crystal, case, theory, result
third transition state in the aqueous cleavage of the Si-Si bond of Si(OH)3-Si(SiH3)(GeH3)2 (a cluster model of SiGe) by OH⁻, "3 further explicit waters, etchant at 1 mol/L, associative path; at this point: H transfer", ωB97M-V/SMD//B3LYP-D4, partial charge on the central Si from IAO population analysis 1.89 e; charge of the departing Si atom in the intrinsic atomic orbital basis -0.22 e
intermediate in the aqueous cleavage of the Si-Si bond of SiH(SiH3)2-SiH3 (a cluster model of silicon) by F⁻, "6 further explicit waters, etchant at 1 mol/L, direct path with no adduct; at this point: with the bond broken and a new group on the center", ωB97M-V/SMD//B3LYP-D4, partial charge on the central Si from IAO population analysis 0.72 e; charge of the departing Si atom in the intrinsic atomic orbital basis -0.30 e; Wiberg bond order (WBO) of the new silicon–fluorine bond 0.53
TS3 of F⁻ attack on the Si-Ge bond of the Si(OH)F2-GeH3 cluster model of SiGe in aqueous solution, "3 further explicit waters, etchant at 1 mol/L, associative path; at this point: H transfer", ωB97M-V/SMD//B3LYP-D4, partial charge on the central Si from IAO population analysis 2.10 e; charge of the departing Ge atom in the intrinsic atomic orbital basis -0.40 e
third transition state in the aqueous cleavage of the Si-Si bond of SiH(SiH3)(OH)-SiH3 (a cluster model of silicon) by water (helped by NH3), "3 further explicit waters, etchant at 1 mol/L, associative path; at this point: H transfer", ωB97M-V/SMD//B3LYP-D4, partial charge on the central Si from IAO population analysis 1.19 e; charge of the departing Si atom in the intrinsic atomic orbital basis -0.04 e
the third transition state in the aqueous cleavage of the Si-Ge bond of SiH2(OH)-GeH3 (a cluster model of SiGe) by water (helped by NH3), "3 further explicit waters, etchant at 1 mol/L, associative path; at this point: H transfer", ωB97M-V/SMD//B3LYP-D4, partial charge on the central Si from IAO population analysis 1.34 e; charge of the departing Ge atom in the intrinsic atomic orbital basis -0.09 e
fourth intermediate in the aqueous cleavage of the Si-Ge bond of SiF3-Ge(GeH3)3 (a cluster model of SiGe) by OH⁻, "3 further explicit waters, etchant at 1 mol/L, associative path; at this point: with the bond broken and a new group on the center", ωB97M-V/SMD//B3LYP-D4, partial charge on the central Si from IAO population analysis 2.01 e; charge of the departing Ge atom in the intrinsic atomic orbital basis -0.43 e